Computed values

Formula & Space group & Theory & Theoretical E_gap [eV] \\
\hline
Sr2Pd3PtAs4 & P-4m2 & DFT-HSE06 & 0.00 \\
KCu2InCl6 & R-3 & DFT-HSE06 & 2.93 \\